Formula; Case; Theory; Remark; Result
SiICH3* → SiCH3* + I* on Mo(110); -; harmonic transition-state theory on rev-vdW-DF2; "this method missed its lab check on barriers; no saddle, as the path falls straight to the products; a reactant or product has no intact minimum"; log10 of the backward rate constant in s⁻¹ (300 °C, per site at unit coverages) -0.1
the reaction O2* → 2 O* on Al-terminated RuAl(100) precovered with 16.7 O per nm²; 1.07 nm² cell; harmonic transition-state theory on optB88-vdW//rev-vdW-DF2; "the same calculation in rev-vdW-DF2 missed its lab check on clean surfaces' barriers; the surface itself rearranges; the layer rearranges into a lower form than its reference; the layer has a lower arrangement that the search missed; the barrier may be too high, as the path starts above the reactants' lowest state; counts from the reactant's rearranged layer; the top may be too high, as its layer is in a higher form than the reactant's; no saddle was found on the path"; log10 of the backward rate constant in s⁻¹ (300 °C, per site at unit coverages) -59.6
conversion of (acac)Al(CH3CH(CH2)CH3)2* to (acac)Al(CH3CH(CH2)CH3)* plus CH3CH(CH2)CH3* on IrAl(110) terminated by both Al and Ir atoms; acac: acetylacetonate; harmonic transition-state theory on RPBE//rev-vdW-DF2; DFT didn't follow the whole path; "log10 of the backward rate constant in s⁻¹ (300 °C, per site at unit coverages) -3.6; log10 of the reaction probability per collision from the gas (300 °C) -23.3"
SiClI* → SiCl* + I* on the Si-terminated TaSi2(10-12) surface; -; harmonic transition-state theory on rev-vdW-DF2; "this method missed its lab check on barriers; the surface itself rearranges"; log10 of the backward rate constant in s⁻¹ (300 °C, per site at unit coverages) 4.5
reaction Ru(C2H5)Cp(CO)2* → Ru(C2H5)Cp(CO)* + CO* on Ru(10-11); -; harmonic transition-state theory on optB88-vdW//rev-vdW-DF2; "the same calculation in rev-vdW-DF2 missed its lab check on barriers; a bond is so stretched that an adsorbate may be little more than its pieces; the saddle is mainly another motion than the bond's breaking"; log10 of the backward rate constant in s⁻¹ (300 °C, per site at unit coverages) -2.5
Si3H8* dissociation into SiH3SiHSiH3* and H* on the Si-terminated C49-TiSi2(021) surface (a < c < b); -; harmonic transition-state theory on RPBE//rev-vdW-DF2; further bonds break past the saddle; "log10 of the backward rate constant in s⁻¹ (300 °C, per site at unit coverages) 4.3; log10 of the reaction probability per collision from the gas (300 °C) -8.6"
AlBrI3* → AlBrI2* + I* on the Al-terminated Al3Ta(110) surface; -; harmonic transition-state theory on optB88-vdW//rev-vdW-DF2; "the same calculation in rev-vdW-DF2 missed its lab check on barriers; an earlier saddle may be higher"; log10 of the backward rate constant in s⁻¹ (300 °C, per site at unit coverages) 5.6
AlI2* + CuI* → AlI3* + Cu* on θ-CuAl2(001) (Al termination); -; harmonic transition-state theory on optB88-vdW//rev-vdW-DF2; "the same calculation in rev-vdW-DF2 missed its lab check on barriers; the surface itself rearranges; the saddle is only one stage's, and another may be higher; DFT didn't follow the whole path"; log10 of the backward rate constant in s⁻¹ (300 °C, per site at unit coverages) 10.7
the reaction TiBr4* + SiH3* → TiBr3* + SiH3Br* on Si-terminated TiSi(210) (axes b < c < a); -; harmonic transition-state theory on r²SCAN+rVV10//rev-vdW-DF2; the same calculation in rev-vdW-DF2 missed its lab check on barriers; log10 of the backward rate constant in s⁻¹ (300 °C, per site at unit coverages) 4.0
surface reaction CNH_ads → NH_ads + C_ads at the Si-terminated (10-12) surface of NbSi2; -; harmonic transition-state theory on r²SCAN+rVV10//rev-vdW-DF2; "the same calculation in rev-vdW-DF2 missed its lab check on barriers; the surface itself rearranges"; log10 of the backward rate constant in s⁻¹ (300 °C, per site at unit coverages) -3.0
dissociation of adsorbed AlClI into adsorbed AlCl and I on the Al/Rh-terminated RhAl(110) surface; -; harmonic transition-state theory on optB88-vdW//rev-vdW-DF2; "the same calculation in rev-vdW-DF2 missed its lab check on barriers; DFT didn't follow the whole path"; log10 of the backward rate constant in s⁻¹ (300 °C, per site at unit coverages) 6.8
the reaction HF* → F* + H* on N/Ti-terminated TiN(100); -; harmonic transition-state theory on RPBE//rev-vdW-DF2; "no saddle, as the path falls straight to the products; a reactant or product has no intact minimum"; log10 of the backward rate constant in s⁻¹ (300 °C, per site at unit coverages) 4.3
reaction Mo(N(CH3)2)(NH)* + H* → Mo(NH)* + HN(CH3)2* on Mo/N-terminated β-Mo2N(001); -; harmonic transition-state theory on RPBE//rev-vdW-DF2; "the program warned about an electronic state; the saddle is only one stage's, and another may be higher; a much lower path may exist; DFT didn't follow the whole path"; log10 of the backward rate constant in s⁻¹ (300 °C, per site at unit coverages) 7.1
the reaction CH2OH* → CH2* + OH* on Si-terminated hexagonal MoSi2(10-11); -; harmonic transition-state theory on rev-vdW-DF2; this method missed its lab check on barriers; log10 of the backward rate constant in s⁻¹ (300 °C, per site at unit coverages) -6.7
scission of Si3H8* into SiH3SiHSiH3* and H* on the (011) face of IrSi terminated by Si (axes b < a < c); -; harmonic transition-state theory on r²SCAN+rVV10//rev-vdW-DF2; "the same calculation in rev-vdW-DF2 missed its lab check on barriers; an adsorbate has partly split; it probably has a faster way to split; no saddle was found on the path"; log10 of the backward rate constant in s⁻¹ (300 °C, per site at unit coverages) -7.0
the reaction CoH(PF3)3* → CoH(PF3)2* + PF3* on Al/Co-terminated CoAl(110); -; harmonic transition-state theory on rev-vdW-DF2; "this method missed its lab check on barriers; a lower path, on which other bonds change too, may exist; a reactant or product has no intact minimum"; log10 of the backward rate constant in s⁻¹ (300 °C, per site at unit coverages) 1.9
the reaction NiCl2* + SiCl3* → NiCl* + SiCl4* on Si-terminated NiSi2(111); -; harmonic transition-state theory on optB88-vdW//rev-vdW-DF2; "the same calculation in rev-vdW-DF2 missed its lab check on barriers; only an estimate, as no saddle converged; further bonds break past the saddle"; log10 of the backward rate constant in s⁻¹ (300 °C, per site at unit coverages) 8.2
CH2CHC_ads → CH2_ads + CHC_ads on the Co/Si-terminated (100) face of CoSi (areal density of preadsorbed Si = 15.4 nm⁻²); 1.17 nm² cell; harmonic transition-state theory on r²SCAN+rVV10//rev-vdW-DF2; "the same calculation in rev-vdW-DF2 missed its lab check on clean surfaces' barriers; the surface itself rearranges; the barrier may be too high, as the path starts above the reactants' lowest state; the slab's lower magnetic state isn't used"; log10 of the backward rate constant in s⁻¹ (300 °C, per site at unit coverages) -10.3
the reaction H2O* + I* → HI* + OH* on Al-terminated γ-TiAl(110); -; harmonic transition-state theory on RPBE//rev-vdW-DF2; -; log10 of the backward rate constant in s⁻¹ (300 °C, per site at unit coverages) 11.0
dissociation of adsorbed Ti(C2H4)F3 into adsorbed TiF3 and C2H4 on the Al-terminated Al3Ti(110) surface; -; harmonic transition-state theory on r²SCAN+rVV10//rev-vdW-DF2; "the same calculation in rev-vdW-DF2 missed its lab check on barriers; may include the slab's own magnetism"; log10 of the backward rate constant in s⁻¹ (300 °C, per site at unit coverages) 10.5
surface reaction H2O(ads) + O(ads) → 2 OH(ads) on Rh(111); -; harmonic transition-state theory on RPBE//rev-vdW-DF2; -; log10 of the backward rate constant in s⁻¹ (300 °C, per site at unit coverages) 13.1
SiCl3F* → SiCl2F* + Cl* on the Si-terminated CoSi2(111) surface; -; harmonic transition-state theory on RPBE//rev-vdW-DF2; -; "log10 of the backward rate constant in s⁻¹ (300 °C, per site at unit coverages) -2.2; log10 of the reaction probability per collision from the gas (300 °C) -17.8"